First-principles data

| Formula | Case | Theory | Result |
|---|---|---|---|
| intermediate in the gas-phase ligand-exchange reaction ZrF4 + Al(N(CH3)2)3 → Zr(N(CH3)2)F3 + Al(N(CH3)2)2F | on the singlet surface, new bonds made with the old ones still present | ωB97X-D3(BJ) | separation of the aluminum and fluorine atoms between which the reaction forms a bond 1.79 angstrom; Mayer bond order of the Al–F bond formed in the reaction 0.71 |
| reactant complex (RC) for AlF3 + (CH3)3CNH2 → Al((CH3)3CNH)F2 + HF (protolysis, gas phase) | spin singlet | ωB97X-D3(BJ) | length of the Al–F bond that is cleaved in the reaction 1.67 angstrom; Mayer bond order of the Al–F bond broken in the reaction 1.05; length of the H–N bond that is cleaved in the reaction 1.02 angstrom; Mayer bond order of the H–N bond broken in the reaction 0.94; separation of the aluminum and nitrogen atoms between which the reaction forms a bond 1.99 angstrom; Mayer bond order of the Al–N bond formed in the reaction 0.62 |
| protolytic elimination of HF from AlFI2 + HI to form AlI3 in the gas phase | - | ωB97X-D3(BJ) | length of the first reactant's aluminum–fluorine bond undergoing reaction 1.64 angstrom; Mayer bond order (MBO) of the reactive Al–F bond in the first reactant 1.14; Hirshfeld charge of Al in the first reactant 0.50 e; d(H–I) of the reacting bond in the second reactant 1.61 angstrom; Mayer bond order of the reacting H-I bond in the second reactant 0.99 |